Simulation summary

(101) surface of α-cristobalite SiO2 with 4.9 single Si-OH groups per nm², reaction O-H* + Ru(EtCp)2 → O-Ru(EtCp)* + EtCpH (Ru(EtCp)2 = bis(ethylcyclopentadienyl)ruthenium) at a full inhibitor layer of (dimethylamino)trimethylsilane (bound by SiMe3(NMe2) + H* → SiC3H9* + C2H7N; 2.5 per nm²), less one molecule per cell,, supercell area of 1.63 nm²; HSE06-D3(BJ)//r2SCAN+rVV10 (remark: not checked against measurements; from a constrained structure, not a true saddle); apparent barrier (transition state vs. separated reactants) 1.81 eV; ETS − EIS, with the adsorbed state as initial state (IS) 2.70 eV